## α-cristobalite SiO2(101) slab with 4.9 surface NH2 sites per nm², reaction N-H* + SiH2(NEt2)2 → N-SiH2(NEt2)* + HNEt2 (first ligand exchange), lateral cell size 1.63 nm²
RPBE//r2SCAN+rVV10 results
remark: not checked against measurements; the surface is metastable, as it has a lower form
pre-reaction adsorption energy (negative = energetically favorable): 0.64 eV
ΔE_rxn (separated reactants → separated products): -0.06 eV
ΔE_rxn (separated reactants → separated products, best site found): 0.10 eV
ΔE_rxn from separated reactants to products still adsorbed on the surface: 0.44 eV
desorption energy E_des of the gaseous product: -0.50 eV